crystal  space group  case  functional  result
Ti3NbFe2  P4/mmm  -  SevenNet-0 (machine-learned potential)  volume per atom 14.6 Å3/atom
ZnSb2Te  R3m, no. 160  -  PET-OMAD-S+D3(BJ) (machine-learned potential)  K_0 43 GPa
Rh6CuNiAl4  I4/mmm, no. 139  +2.4% biaxial strain in the (001) plane  PBEsol  total magnetic moment per atom 0.12 Bohr magnetons per atom
Mg4ZnCdS6  C2, no. 5  -  HSE06  ⟨d⟩ from the S site to its 6 NNs 2.612 Å